Computed values

Within r2SCAN meta-GGA, K2Au3Te3 (P63/mcm) is found to have a total magnetic moment per atom of 0.00 μB/atom.

rhombohedral Pt8Te7 (No. 160) was studied in r²SCAN+rVV10, where its total magnetic moment per atom equals 0.00 μB/atom.